DFT results

According to PBEsol+SOC, Au2InGa2 (space group P63/mmc) has a plasma frequency ω$_p$ of 6.1 eV, an RMS Fermi speed of 0.89 ×10⁶ m/s, a spin-summed density of states at the Fermi energy of 0.36 per eV per atom, an electron–phonon mass-enhancement parameter λ of 0.46, a transport EPC parameter of 0.44 and a λ$_{tr}$-weighted median phonon energy of 8.2 meV.

At the r2SCAN+U level, LiNiPO$_4$ (lithium nickel phosphate) (space group Cmcm, orthorhombic) shows a heat of formation of -2.26 eV per atom.

According to r2SCAN+rVV10, CsI2Br (space group Pnma) has a square root of the a-axis mean-square displacement of Br at 298 K of 0.180 angstrom, a √⟨u_b²⟩ of Br at 298 K of 0.204 angstrom and a 298 K rms displacement ⟨u_c²⟩^(1/2) of bromine atoms of 0.190 angstrom.

At the r2SCAN+SOC level, valence-band holes in β-lead(II) oxide (space group Pbcm, orthorhombic) shows a thermopower at 300 K for a doping level of 1e+18 cm⁻³ of 753 uV/K, a thermopower at 300 K for a doping level of 1e+19 cm⁻³ of 555 uV/K, a thermopower at 300 K for a doping level of 1e+20 cm⁻³ of 357 uV/K and a thermopower at 300 K for a doping level of 1e+21 cm⁻³ of 164 uV/K.